chlorine-passivated Si(100)-2×1 surface with a single Cl on every dimer atom, S atom (in F2S, which has no bond to the surface; bonded to 2 F) of reacted SF4 (split into F2S (with no bond to the surface) and 2 × F (on Si)), adsorption density 0.85 nm⁻² / r2SCAN ΔSCF on r2SCAN+rVV10 geometries (remark: not checked against measurements; other products may be lower) / initial-state contribution to the sulfur 2p3/2 chemical shift from sulfur with 4 bonded fluorine neighbours in SF4 vapour -3.88 eV